[DFT-HSE06] oxygen-vacancy–hydrogen complex near the interface of an amorphous SiO₂ film on amorphous InGaZnO₄, 1.6 Å from interface 1 on the amorphous SiO₂ side (remark: one site in one model; shallow levels aren't counted; the passivant doesn't stay bonded at the defect): q for E_VBM ≤ EF ≤ E_CBM in a-InGaZnO₄ = 3 e
[DD-PBE0] self-trapped holes (a peroxide at charge +2) in amorphous In-Zn oxide (In:Zn = 2:1), on atoms within a few Å of an O site at the top of the valence band, originally bonded to Zn at 1.88 Å, Zn at 1.90 Å, In at 2.05 Å (remark: a learned potential made the glass; not checked against measurements, and a related check on crystals missed; one site in one model): charge-state transition level (2+/0) under the CBM = 1.33 eV, charge-state transition level (2+/0) referenced to the VBM = 1.21 eV
[HSE06 + transition-state theory with a kT/h prefactor] an O vacancy near the interface of orthorhombic Hf0.5Zr0.5O2(100) on amorphous Al2O3, 0.0 Å into the amorphous Al2O3 from interface 1, total charge +1, reaction: H in the O vacancy → the vacancy + H on a nearby anion (remark: one path at one site in one model; not checked against measurements): log₁₀ of the forward reaction rate (s⁻¹) including zero-point energy at 125 °C = -20.1, log₁₀ of the forward reaction rate (s⁻¹) including zero-point energy at 400 °C = -6.4
[DFT-r2SCAN] 4H-SiC, interstitial Co, net spin moment: 2 μB for charge +1, 1 μB for charge 0, metastable defect configuration for charge 0 (remark: one charge is never the lowest (negative U); such energies were too low in their lab check): vertical photoionization energy for electron emission from charge state 0 = 1.81 eV, vertical emission energy for radiative capture of a hole by the defect in charge state 0 = 0.79 eV
[PBE0-D3(BJ)] gaseous TaCl4(OH): d_min(Ta-Cl), central atom to ligand = 2.276 Å, largest Ta-Cl separation between central Ta and a ligand Cl = 2.340 Å, Ta-O bond length (central atom to ligand) = 1.865 Å, IAO partial charge of the central Ta atom = 1.46 e, central-atom Ta charge from Bader charge analysis = 2.72 e
[DD-RSH-CAM] zircon (ZrSiO₄), Ga replacing Zr (remark: the carriers may be the host's own; a charge may not be stable; this method missed its lab check): charge-state transition level (1-/3-) referenced to the VBM = 7.03 eV, charge-state transition level (1-/3-) under the CBM = 0.95 eV
[r²SCAN+rVV10 on rev-vdW-DF2 geometries] clean Ru(0001), ordered monolayer of the thiol C8H18S (R-SH → RS* + ½ H2, R = octyl) (remark: this kind of calculation missed its lab check): energetically most favorable coverage on a per-molecule basis (out of 3.97, 4.54 and 5.29) = 3.97 molecules/nm²
[DFT-r2SCAN] GaN in P63mc, wurtzite structure, in shear on (10-10) along [0001], other stresses relaxed (remark: past the first instability in r2SCAN): strain perpendicular to the slip plane at a shear strain of 35% = -4.5 %, strain perpendicular to the slip plane at a shear strain of 36.8% = -5.1 %